Relaxed structures from a DFT study of Re on Al's site in GaAl7N8 (Cm)

They can include metastable forms and reference structures, such as a clean host or a free molecule. Learned potentials proposed many of the starting structures, and made any amorphous part.

A periodic cell (Al27Ga4N32Re, charge +4), relaxed in r2SCAN:
64
Lattice="-5.0094 -6.2314 -5.3961 5.0094 -6.2314 5.3961 -5.0098 -6.2314 5.3975" pbc="T T T"
Al -5.056 -7.897 -2.757
N -4.387 -9.349 -1.833
N -4.317 -6.23 -1.804
Re -2.481 -6.229 -1.804
Al -2.526 -9.456 -1.745
N -1.978 -6.23 -0.053
N -6.908 -12.462 0.004
N -1.902 -9.351 0.007
N -6.965 -9.342 0.006
Ga -5.024 -9.349 0.005
N -1.902 -3.109 0.007
Al -7.551 -10.906 0.788
N -4.404 -10.932 0.92
Al -2.505 -10.923 0.898
N 0.612 -10.876 0.917
N -4.392 -7.76 0.922
N 0.601 -7.824 0.926
N 0.6 -4.637 0.926
N 0.611 -1.584 0.917
Al -2.534 -7.893 0.973
Al -2.534 -4.568 0.973
Al -0.047 -10.794 2.639
N -6.928 -13.983 2.732
Al -4.872 -14.037 2.694
N -1.904 -14.018 2.706
N -6.927 -10.939 2.732
Al -4.872 -10.886 2.694
N -1.903 -10.905 2.706
Al -5.006 -7.78 2.718
N -1.897 -7.791 2.708
Al -0.002 -7.769 2.711
N -1.898 -4.669 2.708
Al -0.002 -4.692 2.711
N -4.42 -15.578 3.599
Al -2.509 -15.581 3.605
N -4.403 -12.462 3.564
Al -2.476 -12.461 3.6
N -4.42 -9.345 3.599
Al -2.51 -9.342 3.605
N 0.623 -9.343 3.564
N -4.385 -6.23 3.563
Al -2.498 -6.23 3.586
N 0.596 -6.23 3.599
Al 2.494 -6.23 3.587
Al 2.483 -9.235 3.651
Al -5.007 -15.574 5.392
Ga -4.845 -12.463 5.425
N -1.911 -12.461 5.401
Al -5.007 -9.35 5.392
N -1.957 -9.349 5.402
Ga -0.015 -9.343 5.401
Al 0.013 -6.23 5.39
N 3.047 -6.23 5.386
Ga 4.983 -6.23 5.377
Al -0.048 -12.461 5.526
Al -2.542 -7.785 6.184
Al -2.504 -14.029 6.311
Al -2.504 -10.894 6.311
N 0.617 -10.931 6.319
N 0.605 -7.76 6.316
Al 2.504 -7.768 6.294
N -1.893 -14.017 8.09
N -1.894 -10.906 8.09
Al 0.002 -10.911 8.114

A periodic cell (Al27Ga4N32Re, charge +2, atomic moments summing to 1.8 μB), relaxed in r2SCAN with forces of up to 0.25 eV/Å left:
64
Lattice="-5.0094 -6.2314 -5.3961 5.0094 -6.2314 5.3961 -5.0098 -6.2314 5.3975" pbc="T T T"
Al -5.034 -7.834 -2.719
Al -2.512 -9.418 -1.774
N -4.387 -9.346 -1.834
N -4.419 -6.23 -1.798
Re -2.44 -6.231 -1.804
N -6.913 -12.46 0.012
N -6.963 -9.338 -0.002
Ga -5.018 -9.347 0.001
N -1.903 -9.344 0.004
N -1.904 -3.116 0.005
N -1.944 -6.229 0.058
Al -7.537 -10.894 0.836
N -4.391 -10.932 0.914
Al -2.497 -10.912 0.899
N 0.609 -10.875 0.921
N -4.4 -7.759 0.925
N 0.613 -7.825 0.928
N 0.612 -4.635 0.929
N 0.608 -1.587 0.921
Al -2.526 -7.848 0.956
Al -2.527 -4.612 0.956
N -6.891 -14.07 2.674
Al -4.932 -14.049 2.686
N -1.91 -14.016 2.703
N -6.889 -10.854 2.677
Al -4.93 -10.874 2.686
N -1.909 -10.906 2.704
Al -0.023 -10.857 2.677
Al -5.007 -7.779 2.712
N -1.895 -7.792 2.713
Al 0.001 -7.782 2.709
N -1.897 -4.668 2.714
Al 0 -4.678 2.709
N -4.413 -15.584 3.601
Al -2.509 -15.576 3.6
N -4.439 -12.462 3.561
Al -2.505 -12.461 3.598
N -4.412 -9.339 3.601
Al -2.508 -9.346 3.6
N 0.622 -9.345 3.562
Al 2.497 -9.273 3.622
N -4.381 -6.23 3.563
Al -2.492 -6.231 3.597
N 0.591 -6.23 3.598
Al 2.492 -6.23 3.591
Al -5.005 -15.575 5.398
Ga -4.934 -12.461 5.437
N -1.914 -12.463 5.395
N -1.954 -9.355 5.395
Al -5.006 -9.348 5.397
Ga -0.009 -9.346 5.397
Al 0.01 -6.23 5.396
N 3.053 -6.23 5.389
Ga 4.997 -6.231 5.386
Al -0.023 -12.462 5.453
Al -2.528 -7.797 6.23
Al -2.501 -14.021 6.306
Al -2.501 -10.904 6.305
N 0.609 -10.933 6.322
N 0.617 -7.76 6.31
Al 2.51 -7.779 6.295
N -1.894 -14.008 8.094
N -1.895 -10.915 8.093
Al 0.002 -10.913 8.108

A periodic cell (Al27Ga4N32Re), relaxed in r2SCAN with forces of up to 0.27 eV/Å left:
64
Lattice="-5.0094 -6.2314 -5.3961 5.0094 -6.2314 5.3961 -5.0098 -6.2314 5.3975" pbc="T T T"
Al -5.001 -7.775 -2.686
Al -2.535 -9.401 -1.798
N -4.412 -9.35 -1.831
N -4.41 -6.23 -1.794
Re -2.171 -6.229 -1.818
N -6.936 -12.462 0.017
Al -5.021 -12.461 0.011
N -6.978 -9.328 -0.018
Ga -5.036 -9.348 0.002
N -1.924 -9.336 0
Al -0.015 -9.337 0.002
Al -5 -6.23 -0.004
N -1.923 -3.123 0
Al -0.013 -3.124 0
Ga 0.004 -6.23 0.07
N -1.936 -6.229 0.184
Al -7.564 -10.878 0.856
N -4.391 -10.934 0.911
Al -2.504 -10.906 0.9
N 0.578 -10.871 0.912
N -4.428 -7.765 0.936
N 0.619 -7.835 0.937
N 0.618 -4.626 0.937
N 0.577 -1.591 0.913
Al -2.549 -7.82 0.951
Al -2.55 -4.639 0.952
N -6.883 -14.2 2.592
N -6.883 -10.723 2.591
Al -5.008 -14.061 2.679
N -1.916 -14.012 2.699
Al -5.008 -10.863 2.679
N -1.916 -10.911 2.698
Al 0.008 -10.916 2.71
Al -5.026 -7.781 2.715
N -1.914 -7.801 2.724
Al -0.019 -7.795 2.706
N -1.913 -4.66 2.723
Al -0.018 -4.667 2.707
N -4.418 -15.586 3.606
Al -2.52 -15.564 3.593
N -4.487 -12.462 3.567
Al -2.529 -12.461 3.597
Al -2.519 -9.36 3.594
N -4.417 -9.337 3.605
N 0.598 -9.342 3.565
Al 2.476 -9.291 3.598
N -4.393 -6.23 3.565
Al -2.502 -6.23 3.6
N 0.564 -6.231 3.598
Al 2.468 -6.229 3.596
N -1.92 -12.461 5.392
N -1.968 -9.363 5.379
Ga -0.026 -9.344 5.398
N 3.037 -6.231 5.388
Ga 4.982 -6.23 5.392
Al -2.503 -14.015 6.306
Al -2.503 -10.907 6.306
N 0.581 -10.927 6.332
Al -2.555 -7.814 6.253
N 0.617 -7.756 6.307
Al 2.504 -7.786 6.298
N -1.912 -13.99 8.104
N -1.911 -10.933 8.103
Al -0.016 -10.91 8.112

A periodic cell (Al27Ga4N32Re, atomic moments summing to 1.7 μB), relaxed in r2SCAN with forces of up to 0.34 eV/Å left:
64
Lattice="-5.0094 -6.2314 -5.3961 5.0094 -6.2314 5.3961 -5.0098 -6.2314 5.3975" pbc="T T T"
Al -5.003 -7.783 -2.695
N -4.399 -9.34 -1.838
Al -2.514 -9.345 -1.814
N -4.446 -6.23 -1.778
Re -2.279 -6.231 -1.615
N -6.979 -9.328 -0.023
Ga -5.034 -9.347 -0.008
N -1.917 -9.339 -0.004
Al -0.012 -9.34 -0.002
N -1.917 -3.121 -0.004
Al -0.011 -3.121 -0.002
Ga 0.049 -6.23 0.076
N -1.922 -6.23 0.3
Al -7.549 -10.9 0.842
N -4.386 -10.936 0.899
Al -2.5 -10.909 0.888
N 0.584 -10.874 0.905
N -4.43 -7.766 0.939
N 0.617 -7.837 0.939
N 0.617 -4.623 0.939
N 0.584 -1.587 0.905
Al -2.551 -7.852 0.973
Al -2.551 -4.608 0.973
N -6.887 -14.128 2.555
N -6.887 -10.795 2.555
Al -5.017 -14.05 2.662
N -1.917 -14.007 2.691
Al -5.016 -10.873 2.662
N -1.917 -10.916 2.69
Al 0.007 -10.909 2.701
Al -5.031 -7.785 2.716
N -1.911 -7.82 2.735
Al -0.014 -7.801 2.711
Al -0.014 -4.66 2.711
N -1.911 -4.64 2.735
N -4.428 -15.574 3.597
Al -2.526 -15.552 3.594
N -4.488 -12.462 3.567
Al -2.525 -12.461 3.596
Al -2.526 -9.371 3.594
N 0.611 -9.352 3.558
N -4.428 -9.349 3.597
Al 2.495 -9.347 3.582
N -4.393 -6.23 3.554
Al -2.498 -6.23 3.582
N 0.57 -6.231 3.586
Al 2.474 -6.23 3.589
N -1.935 -12.461 5.399
Al -0.014 -12.462 5.412
N -1.969 -9.363 5.373
Ga -0.024 -9.345 5.388
N -1.915 -6.23 5.374
Al -0.008 -6.23 5.39
N 3.043 -6.23 5.379
Ga 4.987 -6.23 5.383
Al -2.54 -7.792 6.237
Al -2.502 -14.027 6.311
Al -2.502 -10.896 6.311
N 0.579 -10.926 6.335
N 0.623 -7.755 6.295
Al 2.509 -7.782 6.285
N -1.914 -14.006 8.105
N -1.913 -10.916 8.105
Al -0.022 -10.906 8.112

A periodic cell (Al27Ga4N32Re, charge -2), relaxed in r2SCAN with forces of up to 0.35 eV/Å left:
64
Lattice="-5.0094 -6.2314 -5.3961 5.0094 -6.2314 5.3961 -5.0098 -6.2314 5.3975" pbc="T T T"
Al -5.025 -7.875 -2.74
Al -7.521 -9.374 -1.8
N -4.398 -9.396 -1.835
Al -2.49 -9.264 -1.798
Re -3.167 -6.231 -1.822
Al -2.489 -3.195 -1.798
N -1.953 -12.461 0.005
Ga -0.004 -12.462 0.007
N -6.97 -9.361 0.009
Ga -5.025 -9.355 0.007
N -1.902 -9.335 -0.003
N -1.854 -6.23 0.02
N -1.902 -3.125 -0.002
N -4.375 -10.942 0.901
Al -2.502 -10.882 0.888
N 0.596 -10.843 0.877
Al -2.502 -7.758 0.854
N 0.623 -7.827 0.928
Al -2.501 -4.702 0.855
N 0.623 -4.634 0.928
N 0.597 -1.617 0.878
Al -7.512 -10.951 0.978
N -4.409 -7.78 0.968
N -6.779 -14.052 2.681
N -1.92 -14.096 2.664
Al -4.941 -13.987 2.708
N -6.779 -10.871 2.681
Al -4.942 -10.936 2.708
N -1.92 -10.827 2.664
Al -0.016 -10.817 2.655
Al -5.018 -7.808 2.734
N -1.903 -7.773 2.69
Al -0.008 -7.766 2.688
N -1.903 -4.687 2.69
Al -0.008 -4.694 2.689
N -4.395 -15.575 3.605
N -4.241 -12.462 3.553
Al -2.3 -12.461 3.603
N -0.044 -12.461 3.614
N -4.395 -9.348 3.606
Al -2.511 -9.318 3.596
N 0.612 -9.296 3.56
N -4.395 -6.23 3.563
Al -2.497 -6.23 3.591
N 0.592 -6.23 3.593
Al 2.496 -6.23 3.599
Ga -4.97 -12.461 5.345
Al -5.01 -15.55 5.378
Al -5.01 -9.374 5.378
N -1.96 -9.33 5.405
Ga -0.014 -9.337 5.402
N -1.902 -6.23 5.385
Al 0.002 -6.23 5.396
N -1.936 -12.462 5.497
Al -0.031 -12.462 5.506
Al -2.509 -14.04 6.335
Al -2.508 -10.883 6.335
Al 2.508 -7.809 6.284
N 0.634 -7.75 6.296
N 0.601 -10.912 6.364
Al -2.502 -7.741 6.374
N -1.902 -14.029 8.13
N -1.902 -10.893 8.13
Al -0.008 -10.884 8.13

A periodic cell (Al27Ga4N32Re, charge -4, atomic moments summing to 1.5 μB), relaxed in r2SCAN with forces of up to 0.17 eV/Å left:
64
Lattice="-5.0094 -6.2314 -5.3961 5.0094 -6.2314 5.3961 -5.0098 -6.2314 5.3975" pbc="T T T"
Al -4.919 -7.823 -2.714
N -4.384 -9.391 -1.819
Al -2.499 -9.34 -1.789
N -4.741 -6.232 -1.797
Al -2.499 -3.123 -1.789
Re -2.001 -6.232 -1.706
Al -5.028 -12.463 0.034
N -1.966 -12.463 0.008
Ga -5.044 -9.384 0.02
N -1.914 -9.381 0.018
N -6.984 -9.303 -0.043
Al -4.907 -6.232 0.048
N -1.914 -3.082 0.018
N -2.045 -6.232 0.393
Al -7.527 -10.884 0.844
N -4.396 -10.957 0.932
Al -2.515 -10.915 0.939
N 0.611 -10.858 0.863
Al -2.531 -7.844 0.943
N 0.624 -7.803 0.926
N 0.624 -4.661 0.926
Al -2.53 -4.619 0.943
N 0.611 -1.605 0.863
N -4.421 -7.818 0.96
N -6.905 -14.279 2.505
N -6.905 -10.647 2.505
N -1.784 -14.111 2.639
N -1.784 -10.815 2.639
Al 0.09 -10.872 2.682
Al -5.038 -7.835 2.721
Al -0.023 -7.778 2.68
Al -0.023 -4.685 2.68
Al -5.049 -13.827 2.802
Al -5.049 -11.1 2.802
N -1.917 -7.832 2.752
N -1.917 -4.631 2.752
N -3.866 -12.463 3.488
N -4.404 -6.232 3.533
N -4.42 -15.547 3.599
Al -2.531 -15.524 3.578
Al -2.066 -12.463 3.595
N -4.42 -9.379 3.6
Al -2.532 -9.402 3.578
N 0.625 -9.304 3.577
Al -2.504 -6.232 3.55
N 0.564 -6.232 3.608
Al 2.47 -6.232 3.611
Ga -5.036 -12.463 5.149
Al -5.022 -15.521 5.379
Al -5.022 -9.405 5.379
N -1.975 -9.392 5.353
Ga -0.034 -9.312 5.416
N -1.923 -6.232 5.351
Ga 4.995 -6.232 5.384
N -1.804 -12.463 5.514
Al -2.518 -7.81 6.241
Al -2.503 -13.998 6.321
Al -2.503 -10.928 6.321
Al 2.494 -7.779 6.335
N 0.613 -7.738 6.328
N 0.589 -10.876 6.356
N -1.918 -13.989 8.139
N -1.918 -10.937 8.139
Al -0.029 -10.86 8.117

A periodic cell (Al27Ga4N32Re, charge -3, atomic moments summing to 0.7 μB), relaxed in r2SCAN with forces of up to 0.33 eV/Å left:
64
Lattice="-5.0094 -6.2314 -5.3961 5.0094 -6.2314 5.3961 -5.0098 -6.2314 5.3975" pbc="T T T"
Al -5.004 -7.833 -2.751
Re -3.125 -6.23 -1.878
Al -7.515 -9.375 -1.788
N -4.407 -9.387 -1.841
Al -2.499 -9.239 -1.793
Al -2.497 -3.218 -1.795
N -1.957 -12.461 0.002
N -6.982 -9.38 0.025
Ga -5.039 -9.358 0.006
N -1.909 -9.325 -0.003
N -1.909 -3.135 -0.004
Al -5.01 -6.233 0.075
N -1.832 -6.23 0.083
N 0.558 -10.828 0.841
N 0.559 -1.632 0.844
N -4.363 -10.944 0.887
Al -2.492 -10.878 0.887
N 0.627 -7.831 0.929
Al -2.515 -7.75 0.852
Al -2.513 -4.71 0.854
N 0.627 -4.63 0.93
Al -7.556 -11.005 1.026
N -4.421 -7.787 0.975
Al 0.007 -10.862 2.642
N -6.731 -14.072 2.677
N -1.921 -14.107 2.66
Al -4.909 -13.986 2.7
Al -4.909 -10.936 2.7
N -6.73 -10.848 2.674
N -1.921 -10.815 2.661
Al -5.026 -7.811 2.735
N -1.909 -7.778 2.696
Al -0.016 -7.775 2.684
N -1.909 -4.683 2.697
Al -0.016 -4.687 2.685
N -4.388 -15.576 3.601
N -4.217 -12.461 3.558
Al -2.243 -12.461 3.614
N -0.099 -12.462 3.628
N -4.388 -9.347 3.603
Al -2.505 -9.316 3.608
N 0.604 -9.308 3.554
N -4.398 -6.23 3.555
Al -2.498 -6.231 3.589
N 0.586 -6.231 3.586
Al 2.489 -6.228 3.599
Al -5.021 -15.535 5.365
Ga -4.962 -12.462 5.35
Al -5.021 -9.388 5.366
N -1.972 -9.311 5.422
Ga -0.029 -9.334 5.401
N -1.898 -6.23 5.373
Al -0.002 -6.23 5.392
Ga 4.999 -6.23 5.396
N -1.938 -12.461 5.527
Al -2.504 -14.046 6.341
Al -2.504 -10.877 6.341
Al 2.517 -7.814 6.282
N 0.646 -7.748 6.283
N 0.59 -10.907 6.368
Al -2.545 -7.686 6.422
N -1.91 -14.033 8.143
N -1.91 -10.887 8.143
Al -0.016 -10.88 8.129

A periodic cell (Al27Ga4N32Re, charge -3, atomic moments summing to 2.2 μB), relaxed in r2SCAN with forces of up to 0.26 eV/Å left:
64
Lattice="-5.0094 -6.2314 -5.3961 5.0094 -6.2314 5.3961 -5.0098 -6.2314 5.3975" pbc="T T T"
Al -5.013 -7.821 -2.716
Re -2.943 -6.229 -1.975
Al -7.518 -9.377 -1.784
N -4.416 -9.388 -1.833
Al -2.505 -9.284 -1.79
Al -2.504 -3.175 -1.791
N -1.965 -12.461 0.002
Ga -0.015 -12.461 0
N -6.993 -9.381 0.025
Ga -5.054 -9.363 0.013
N -1.912 -9.333 -0.002
N -1.91 -3.122 -0.001
N -1.834 -6.224 0.105
Al -2.51 -7.753 0.849
N -4.363 -10.945 0.895
Al -2.49 -10.879 0.895
N 0.548 -10.837 0.859
N 0.622 -7.834 0.928
Al -2.511 -4.7 0.853
N 0.624 -4.624 0.929
N 0.552 -1.62 0.869
Al -7.565 -11.027 1.042
N -4.418 -7.775 0.954
N -6.733 -14.169 2.653
N -1.937 -14.105 2.665
Al -4.919 -14.003 2.705
Al -4.91 -10.917 2.708
Al 0.021 -10.887 2.679
N -6.722 -10.755 2.663
N -1.923 -10.821 2.665
Al -5.025 -7.806 2.726
N -1.914 -7.781 2.69
Al -0.024 -7.777 2.683
N -1.915 -4.676 2.693
Al -0.025 -4.685 2.683
N -4.387 -15.587 3.605
N -4.237 -12.462 3.556
Al -2.246 -12.462 3.614
N -0.045 -12.472 3.633
N -4.38 -9.333 3.608
Al -2.501 -9.316 3.607
N 0.595 -9.306 3.562
N -4.398 -6.23 3.553
Al -2.495 -6.23 3.582
N 0.587 -6.23 3.58
Al 2.486 -6.23 3.597
Al -5.023 -15.547 5.372
Ga -4.968 -12.46 5.357
Al -5.02 -9.372 5.374
N -1.982 -9.313 5.416
Ga -0.043 -9.329 5.406
N -1.886 -6.227 5.354
Al 0 -6.228 5.388
N -1.951 -12.462 5.52
Al -0.024 -12.464 5.454
Al -2.509 -14.049 6.34
Al -2.508 -10.875 6.339
N 0.591 -10.918 6.349
Al 2.513 -7.81 6.289
N 0.641 -7.745 6.289
Al -2.549 -7.668 6.423
N -1.912 -14.017 8.141
N -1.913 -10.905 8.141
Al -0.017 -10.885 8.121

A periodic cell (Al27Ga4N32Re, charge -1, atomic moments summing to 0.7 μB), relaxed in r2SCAN with forces of up to 0.26 eV/Å left:
64
Lattice="-5.0094 -6.2314 -5.3961 5.0094 -6.2314 5.3961 -5.0098 -6.2314 5.3975" pbc="T T T"
Al -5.047 -7.851 -2.717
N -4.39 -9.368 -1.835
Al -2.482 -9.297 -1.8
N -4.926 -6.23 -1.763
Re -2.973 -6.23 -1.806
Al -2.482 -3.164 -1.799
N -1.951 -12.461 0.002
Ga -0.003 -12.462 0.005
N -6.968 -9.344 -0.004
Ga -5.02 -9.349 0.003
N -1.898 -9.342 0
N -1.898 -3.118 0
N -1.889 -6.23 0.054
Al -7.496 -10.922 0.924
N -4.382 -10.937 0.902
Al -2.506 -10.891 0.887
N 0.613 -10.866 0.915
N -4.403 -7.764 0.944
Al -2.496 -7.784 0.887
N 0.609 -7.827 0.929
Al -2.496 -4.675 0.887
N 0.609 -4.633 0.929
N 0.613 -1.594 0.915
N -6.805 -14.068 2.652
N -1.932 -14.071 2.673
Al -4.954 -13.998 2.702
N -6.805 -10.855 2.652
Al -4.954 -10.925 2.702
N -1.932 -10.852 2.673
Al -0.038 -10.84 2.679
Al -5.016 -7.798 2.721
N -1.9 -7.783 2.702
Al -0.004 -7.777 2.698
N -1.901 -4.677 2.702
Al -0.004 -4.683 2.699
N -4.408 -15.583 3.606
Al -2.521 -15.594 3.593
N -4.296 -12.461 3.555
Al -2.379 -12.462 3.601
N -4.408 -9.34 3.607
Al -2.521 -9.329 3.593
N 0.619 -9.324 3.561
N -4.392 -6.23 3.563
Al -2.495 -6.23 3.59
N 0.593 -6.23 3.593
Al 2.497 -6.23 3.597
Al -5.005 -15.568 5.393
Ga -4.981 -12.462 5.361
Al -5.005 -9.355 5.394
N -1.959 -9.348 5.392
Ga -0.01 -9.343 5.399
N -1.9 -6.23 5.383
Al 0.005 -6.23 5.395
N -1.957 -12.462 5.472
Al -0.072 -12.462 5.499
Al -2.521 -14.034 6.328
Al -2.521 -10.889 6.328
N 0.607 -10.928 6.34
Al -2.486 -7.77 6.321
N 0.627 -7.755 6.298
Al 2.503 -7.801 6.283
N -1.901 -14.021 8.115
N -1.901 -10.902 8.115
Al -0.006 -10.894 8.117

A periodic cell (Al27Ga4N32Re, charge -1, atomic moments summing to 2.4 μB), relaxed in r2SCAN with forces of up to 0.29 eV/Å left:
64
Lattice="-5.0094 -6.2314 -5.3961 5.0094 -6.2314 5.3961 -5.0098 -6.2314 5.3975" pbc="T T T"
Al -5.061 -7.828 -2.727
N -4.391 -9.348 -1.844
Al -2.482 -9.298 -1.803
N -4.88 -6.227 -1.77
Re -2.881 -6.234 -1.808
Al -2.482 -3.163 -1.801
Ga -0.003 -12.462 0.002
N -6.973 -9.351 0.005
Ga -5.025 -9.349 -0.002
N -1.902 -9.336 0.001
N -1.902 -3.124 0.002
N -1.892 -6.232 0.119
Al -7.514 -10.942 0.931
N -4.373 -10.937 0.889
Al -2.502 -10.892 0.884
N 0.596 -10.859 0.906
N -4.41 -7.764 0.942
Al -2.507 -7.792 0.915
N 0.61 -7.829 0.929
Al -2.506 -4.67 0.914
N 0.61 -4.63 0.929
N 0.597 -1.601 0.907
N -6.78 -14.079 2.637
N -6.783 -10.844 2.636
N -1.942 -14.063 2.68
Al -4.938 -14.004 2.687
Al -4.94 -10.918 2.687
N -1.944 -10.86 2.68
Al -0.055 -10.861 2.667
Al -5.019 -7.797 2.72
N -1.9 -7.794 2.716
Al -0.003 -7.785 2.699
N -1.9 -4.666 2.715
Al -0.003 -4.676 2.7
N -4.408 -15.582 3.603
Al -2.52 -15.591 3.604
N -4.319 -12.461 3.56
Al -2.408 -12.461 3.608
N -4.408 -9.341 3.604
Al -2.521 -9.332 3.606
N 0.619 -9.343 3.551
N -4.389 -6.23 3.559
Al -2.49 -6.23 3.59
N 0.592 -6.23 3.588
Al 2.494 -6.23 3.596
Al -5.01 -15.563 5.388
Ga -4.985 -12.461 5.381
Al -5.01 -9.36 5.389
N -1.963 -9.34 5.402
Ga -0.014 -9.343 5.394
N -1.897 -6.23 5.376
Al 0.004 -6.23 5.389
N 3.06 -6.23 5.395
N -1.959 -12.462 5.468
Al -0.064 -12.462 5.475
Al -2.52 -14.036 6.329
Al -2.519 -10.887 6.329
N 0.6 -10.929 6.338
N 0.637 -7.754 6.284
Al 2.509 -7.8 6.281
Al -2.504 -7.75 6.328
N -1.904 -14.021 8.118
N -1.903 -10.902 8.118
Al -0.009 -10.896 8.115

A periodic cell (Al27Ga4N32Re, charge -1, atomic moments summing to 4 μB), relaxed in r2SCAN with forces of up to 0.27 eV/Å left:
64
Lattice="-5.0094 -6.2314 -5.3961 5.0094 -6.2314 5.3961 -5.0098 -6.2314 5.3975" pbc="T T T"
Al -5.06 -7.817 -2.704
Re -2.699 -6.23 -1.863
N -4.4 -9.351 -1.84
Al -2.497 -9.336 -1.797
N -4.79 -6.23 -1.773
Al -2.496 -3.124 -1.797
Ga -0.005 -12.462 0.006
N -6.974 -9.341 -0.009
Ga -5.028 -9.345 0.001
N -1.904 -9.346 0.005
Al -0.002 -9.34 0
N -1.904 -3.114 0.004
Al -0.001 -3.121 -0.001
N -1.876 -6.23 0.159
Al -7.521 -10.917 0.912
N -4.381 -10.937 0.895
Al -2.505 -10.897 0.89
N 0.594 -10.865 0.921
N -4.416 -7.758 0.941
Al -2.514 -7.793 0.906
N 0.613 -7.834 0.933
Al -2.514 -4.666 0.907
N 0.613 -4.626 0.933
N 0.594 -1.596 0.921
N -6.785 -14.183 2.605
N -6.785 -10.74 2.605
Al -4.95 -14.03 2.691
N -1.946 -14.048 2.683
Al -4.95 -10.893 2.691
N -1.946 -10.875 2.683
Al -0.051 -10.875 2.692
Al -5.021 -7.79 2.72
N -1.906 -7.798 2.713
Al -0.011 -7.786 2.701
N -1.906 -4.662 2.713
Al -0.011 -4.674 2.701
N -4.404 -15.592 3.611
Al -2.52 -15.585 3.598
N -4.356 -12.461 3.559
Al -2.446 -12.462 3.606
N -4.404 -9.331 3.611
Al -2.52 -9.338 3.598
N 0.61 -9.34 3.556
N -4.387 -6.23 3.566
Al -2.491 -6.23 3.587
N 0.585 -6.23 3.591
Al 2.488 -6.23 3.597
Ga -4.983 -12.461 5.402
N -1.96 -12.462 5.449
N -1.965 -9.351 5.387
Ga -0.019 -9.347 5.396
N -1.902 -6.23 5.383
Al 0 -6.23 5.392
N 3.054 -6.23 5.396
Al -0.065 -12.462 5.454
Al -2.516 -14.033 6.326
Al -2.516 -10.89 6.326
N 0.593 -10.934 6.337
Al -2.512 -7.775 6.308
N 0.628 -7.755 6.291
Al 2.504 -7.795 6.286
N -1.907 -14.003 8.117
N -1.907 -10.92 8.117
Al -0.012 -10.902 8.117

A periodic cell (Al27Ga4N32Re, charge +1, atomic moments summing to 0.9 μB), relaxed in r2SCAN with forces of up to 0.21 eV/Å left:
64
Lattice="-5.0094 -6.2314 -5.3961 5.0094 -6.2314 5.3961 -5.0098 -6.2314 5.3975" pbc="T T T"
Al -5.014 -7.793 -2.7
Re -2.304 -6.225 -1.884
Al -2.52 -9.417 -1.777
N -4.396 -9.346 -1.835
N -4.413 -6.23 -1.792
N -6.917 -12.462 0.025
Al -5.003 -12.462 0.005
N -6.964 -9.332 -0.009
Ga -5.019 -9.342 0
N -1.908 -9.343 0.006
Al 0 -9.339 0.004
Al -5.003 -6.229 0.02
N -1.907 -3.119 0.006
Al 0.001 -3.122 0.004
N -1.947 -6.232 0.099
Ga 0.018 -6.231 0.061
Al -7.546 -10.881 0.845
N -4.387 -10.932 0.911
Al -2.495 -10.908 0.904
N 0.599 -10.869 0.921
N -4.412 -7.761 0.934
Al -2.534 -7.822 0.943
N 0.622 -7.828 0.933
Al -2.533 -4.641 0.943
N 0.622 -4.633 0.933
N 0.6 -1.591 0.92
N -6.87 -14.148 2.645
N -6.871 -10.774 2.642
Al -4.947 -14.068 2.68
N -1.913 -14.015 2.706
Al -4.945 -10.856 2.679
N -1.914 -10.908 2.706
Al -0.006 -10.898 2.697
Al -5.011 -7.776 2.714
N -1.899 -7.792 2.714
Al -0.004 -7.789 2.706
N -1.898 -4.669 2.714
Al -0.004 -4.671 2.706
N -4.405 -15.592 3.607
Al -2.505 -15.577 3.596
N -4.481 -12.462 3.561
Al -2.518 -12.462 3.601
N -4.407 -9.332 3.606
Al -2.505 -9.346 3.596
N 0.614 -9.346 3.562
Al 2.489 -9.273 3.62
N -4.379 -6.23 3.57
Al -2.49 -6.231 3.601
N 0.584 -6.23 3.599
Al 2.487 -6.23 3.596
N -1.911 -12.461 5.393
N -1.954 -9.359 5.387
Ga -0.009 -9.35 5.397
N 3.052 -6.23 5.392
Ga 4.998 -6.23 5.394
Al -2.535 -7.811 6.245
Al -2.497 -14.014 6.306
Al -2.497 -10.909 6.306
N 0.599 -10.93 6.331
N 0.623 -7.76 6.307
Al 2.515 -7.784 6.3
N -1.899 -13.998 8.101
N -1.899 -10.925 8.101
Al -0.001 -10.916 8.111

A periodic cell (Al27Ga4N32Re, charge +1, atomic moments summing to 2.6 μB), relaxed in r2SCAN with forces of up to 0.33 eV/Å left:
64
Lattice="-5.0094 -6.2314 -5.3961 5.0094 -6.2314 5.3961 -5.0098 -6.2314 5.3975" pbc="T T T"
Al -5.028 -7.815 -2.71
Al -2.494 -9.385 -1.792
N -4.379 -9.337 -1.837
N -4.471 -6.231 -1.759
Re -2.454 -6.231 -1.795
N -6.967 -9.333 -0.009
Ga -5.02 -9.345 -0.002
N -1.903 -9.337 0.003
Ga 0.034 -6.23 0.04
N -1.902 -3.123 0.002
N -1.966 -6.229 0.155
Al -7.526 -10.906 0.848
N -4.378 -10.933 0.902
Al -2.492 -10.908 0.892
N 0.606 -10.873 0.92
N -4.408 -7.765 0.937
N 0.612 -7.824 0.93
N 0.612 -4.637 0.93
N 0.606 -1.589 0.92
Al -2.527 -7.836 0.965
Al -2.527 -4.623 0.966
N -6.855 -14.099 2.608
N -6.855 -10.825 2.609
Al -4.948 -14.044 2.672
N -1.911 -14.015 2.699
Al -4.948 -10.879 2.673
N -1.911 -10.908 2.699
Al -0.019 -10.878 2.686
Al -5.01 -7.783 2.717
N -1.893 -7.806 2.727
Al 0.003 -7.791 2.709
N -1.893 -4.653 2.728
Al 0.003 -4.669 2.709
N -4.415 -15.58 3.602
Al -2.513 -15.569 3.601
N -4.438 -12.462 3.563
Al -2.508 -12.461 3.601
Al -2.512 -9.353 3.6
N 0.63 -9.355 3.558
N -4.414 -9.343 3.601
Al 2.515 -9.306 3.604
N -4.379 -6.23 3.563
Al -2.484 -6.23 3.591
N 0.593 -6.23 3.591
Al 2.492 -6.23 3.593
Al -5.006 -15.571 5.4
N -1.922 -12.461 5.404
Al -5.005 -9.353 5.399
N -1.957 -9.359 5.387
Ga -0.01 -9.348 5.394
N -1.894 -6.23 5.387
Al 0.012 -6.23 5.389
N 3.06 -6.231 5.387
Ga 5.004 -6.231 5.39
Al -0.029 -12.462 5.461
Al -2.517 -7.785 6.244
Al -2.505 -14.021 6.309
Al -2.505 -10.902 6.308
N 0.601 -10.928 6.333
N 0.631 -7.758 6.298
Al 2.517 -7.784 6.288
N -1.896 -14.006 8.097
N -1.896 -10.917 8.097
Al -0.001 -10.908 8.113
